MgPd5Te2 (magnesium palladium telluride) (I4/mmm) was studied in DFT-PBEsol, where its heat of formation equals -0.44 eV atom⁻¹. KSrSbO3 (P2_13) was studied in DFT-r2SCAN, where its heat of formation equals -2.06 eV atom⁻¹. Within DFT-r2SCAN, beryllium sulfide (Imm2) is found to have a heat of formation of -1.14 eV atom⁻¹. Experiment gives BeS (zincblende, F-43m) a formation enthalpy of -56 kcal/mol (298.15 K, solution calorimetry). Rb2TlCdGaSe4 (P2_12_12_1) was studied in DFT-r2SCAN, where its heat of formation equals -0.99 eV atom⁻¹. NaSnS2 (sodium tin sulfide) (R-3m) was studied in r²SCAN+rVV10, where its heat of formation equals -0.83 eV atom⁻¹. Lu3GeSe2 (Immm) was studied in r²SCAN+rVV10, where its heat of formation equals -1.69 eV atom⁻¹. Within DFT-r2SCAN, BaPtGe (barium platinum germanide) (P2_13) is found to have a heat of formation of -1.02 eV atom⁻¹. potassium aurate (Cmce) was studied in DFT-r2SCAN, where its heat of formation equals -0.92 eV atom⁻¹. YBiO3 (yttrium bismuth oxide) (R3c) was studied in DFT-HSE06, where its heat of formation equals -2.37 eV atom⁻¹. gallium selenide (R-3m) was studied in DFT-HSE06, where its heat of formation equals -0.60 eV atom⁻¹. Experiment gives GaSe (phase not stated) a formation enthalpy of -161.2 kJ/mol. Ba5SrFe4Ga2Si3O21 (P2) was studied in r²SCAN+U, where its heat of formation equals -2.71 eV atom⁻¹. Li (Im-3m) was studied in DFT-r2SCAN, where its heat of formation equals 0.00 eV atom⁻¹. Within DFT-r2SCAN, Nb6IrSi (niobium iridium silicide) (Pmna) is found to have a heat of formation of -0.45 eV atom⁻¹. Within r²SCAN+rVV10, RbCuTeS3 (Pmn2_1) is found to have a heat of formation of -0.52 eV atom⁻¹. rhodium vanadate (P-42_1m) (spin-unpolarized) was studied in r²SCAN+U, where its heat of formation equals -1.77 eV atom⁻¹. NaMg4V3O12 (sodium magnesium vanadium oxide) (I-42d) was studied in DFT-r2SCAN, where its heat of formation equals -2.80 eV atom⁻¹. Within r²SCAN+rVV10, LiNi2Al (Fm-3m) is found to have a heat of formation of -0.35 eV atom⁻¹. Within DFT-r2SCAN, Ti2Nb3B2 (Pmmn) is found to have a heat of formation of -0.47 eV atom⁻¹. Within DFT-r2SCAN, half-Heusler TiCoAs is found to have a heat of formation of -0.86 eV atom⁻¹. Within DFT-r2SCAN, Cs2Zn3Se4 (cesium zinc selenide) (Ibam) is found to have a heat of formation of -1.11 eV atom⁻¹. Within DFT-PBEsol, the Nb-Bi compound Nb3Bi (Pm-3n) is found to have a heat of formation of -0.04 eV atom⁻¹. Within DFT-r2SCAN, Ni3Sb (nickel antimonide) (Pmmn) is found to have a heat of formation of -0.09 eV atom⁻¹. Experiment gives Ni3Sb (Pmmn) a formation enthalpy of -75.3 kJ/mol (δ). zinc-blende GaSb (F-43m) was studied in HSEsol, where its heat of formation equals -0.23 eV atom⁻¹. In the lab, it shows a formation enthalpy of -41.8 kJ/mol (298 K). In4S3 (indium sulfide) (Pnma) was studied in DFT-r2SCAN, where its heat of formation equals -0.57 eV atom⁻¹.